Simulation summary

| Crystal | Symmetry | Case | Method | Result |
|---|---|---|---|---|
| Au3SnSb2 | I4/mmm | (100) surface, 4.0 Å film | DFT-r2SCAN | mean nearest-neighbor separation 2.649 Å; geometric slab thickness excluding atomic radii 3.891 Å; minimum atomic pair distance r_min 2.647 Å |
| WRh | P4/mmm | (101) surface, 8.9 Å film | DFT-r2SCAN | mean nearest-neighbor separation 2.635 Å; geometric slab thickness excluding atomic radii 6.634 Å; minimum atomic pair distance r_min 2.618 Å |
| ordered Hg0.5Zn0.5O (10-10) surface | R-3m, #166 | t_film = 4.6 Å | DFT-r2SCAN | mean nearest-neighbor separation 1.945 Å; geometric slab thickness excluding atomic radii 4.051 Å; minimum atomic pair distance r_min 1.890 Å |
| Mg4La2PtCu | Amm2 | (010) surface, 8.7 Å film | DFT-r2SCAN | mean nearest-neighbor separation 2.755 Å; geometric slab thickness excluding atomic radii 6.628 Å; minimum atomic pair distance r_min 2.668 Å |
| BaRhPtIn2 | P4/nmm | (100) surface, 4.6 Å film | DFT-r2SCAN | mean nearest-neighbor separation 2.686 Å; geometric slab thickness excluding atomic radii 2.826 Å; minimum atomic pair distance r_min 2.621 Å |
| Ti3W4 | - | (0001) slab, film thickness ~13 Å, {111}-oriented with respect to the parent cubic axes, Re in place of the outermost W | DFT-PBEsol | mean nearest-neighbor separation 2.594 Å; thickness between the outermost atoms 11.06 Å; substituent–host nearest-neighbor distance in the film 2.373 Å |
| Hf2ZrNbN4 | R-3m | (11-20) surface, 4.7 Å film | DFT-r2SCAN | mean nearest-neighbor separation 2.176 Å; geometric slab thickness excluding atomic radii 3.099 Å; minimum atomic pair distance r_min 2.130 Å |
| TaRh (100) surface | Pmma, #51 | t_film = 13.6 Å | DFT-r2SCAN | mean nearest-neighbor separation 2.665 Å; geometric slab thickness excluding atomic radii 11.53 Å; minimum atomic pair distance r_min 2.623 Å |
| MoPd3 | R-3m | (11-20) surface, 4.1 Å film | DFT-r2SCAN | mean nearest-neighbor separation 2.589 Å; geometric slab thickness excluding atomic radii 2.690 Å; minimum atomic pair distance r_min 2.294 Å |
| ZrTa2Si2 | P4/mbm | (100) surface, 10.3 Å film | DFT-r2SCAN | mean nearest-neighbor separation 2.565 Å; geometric slab thickness excluding atomic radii 8.717 Å; minimum atomic pair distance r_min 2.439 Å |
| V2Al3 | P4132 | (001) surface, 11.6 Å film | DFT-r2SCAN | mean nearest-neighbor separation 2.560 Å; geometric slab thickness excluding atomic radii 10.85 Å; minimum atomic pair distance r_min 2.314 Å |
| CrPdAs | P-62m | (10-10) surface, 5.6 Å film | DFT-PBEsol | mean nearest-neighbor separation 2.464 Å; geometric slab thickness excluding atomic radii 3.874 Å; minimum atomic pair distance r_min 2.430 Å |
| BiTeS | C2/m | (010) surface, 4.3 Å film | DFT-PBEsol | mean nearest-neighbor separation 2.598 Å; geometric slab thickness excluding atomic radii 3.135 Å; minimum atomic pair distance r_min 2.519 Å |
| Ag2GaAl4 (11-20) surface | R-3m, #166 | t_film = 4.5 Å | DFT-r2SCAN | mean nearest-neighbor separation 2.703 Å; geometric slab thickness excluding atomic radii 3.047 Å; minimum atomic pair distance r_min 2.682 Å |
| Ti4MoCo3 (110) surface | P4/mmm, #123 | t_film = 8.5 Å | DFT-r2SCAN | mean nearest-neighbor separation 2.470 Å; geometric slab thickness excluding atomic radii 6.730 Å; minimum atomic pair distance r_min 2.345 Å |
| RaPo3 (100) surface | P4/mbm, #127 | t_film = 8.2 Å | DFT-HSE06 | mean nearest-neighbor separation 3.282 Å; geometric slab thickness excluding atomic radii 7.663 Å; minimum atomic pair distance r_min 3.108 Å |
| MgCd2O3 | Cmc21 | (100) surface, 5.3 Å film | DFT-HSE06 | mean nearest-neighbor separation 2.016 Å; geometric slab thickness excluding atomic radii 3.227 Å; minimum atomic pair distance r_min 1.971 Å |
| BeZnTe2 | Pna21 | (010) surface, 12.4 Å film | DFT-HSE06 | mean nearest-neighbor separation 2.458 Å; geometric slab thickness excluding atomic radii 10.93 Å; minimum atomic pair distance r_min 2.347 Å |
| MoCo2Ni (100) surface | I-4m2, #119 | t_film = 7.1 Å | DFT-r2SCAN | mean nearest-neighbor separation 2.478 Å; geometric slab thickness excluding atomic radii 5.498 Å; minimum atomic pair distance r_min 2.442 Å |
| BaNiRuGe2 (100) surface | I-4m2, #119 | t_film = 6.1 Å | DFT-r2SCAN | mean nearest-neighbor separation 2.536 Å; geometric slab thickness excluding atomic radii 4.755 Å; minimum atomic pair distance r_min 2.267 Å |
| Ti2NbRu6Al3 (10-10) surface | P-3m1, #164 | t_film = 3.7 Å | DFT-r2SCAN | mean nearest-neighbor separation 2.444 Å; geometric slab thickness excluding atomic radii 2.542 Å; minimum atomic pair distance r_min 2.224 Å |
| CoPtNi2Al4 (110) surface | P4mm, #99 | t_film = 4.1 Å | DFT-r2SCAN | mean nearest-neighbor separation 2.469 Å; geometric slab thickness excluding atomic radii 2.249 Å; minimum atomic pair distance r_min 2.419 Å |
| PtSeTe (010) surface | P2_1/m, #11 | t_film = 5.9 Å | DFT-PBEsol | mean nearest-neighbor separation 2.504 Å; geometric slab thickness excluding atomic radii 3.882 Å; minimum atomic pair distance r_min 2.419 Å |
| CsCo2P2 (101) surface | I4/mmm, #139 | t_film = 14.1 Å | DFT-PBEsol | mean nearest-neighbor separation 2.404 Å; geometric slab thickness excluding atomic radii 13.03 Å; minimum atomic pair distance r_min 2.094 Å |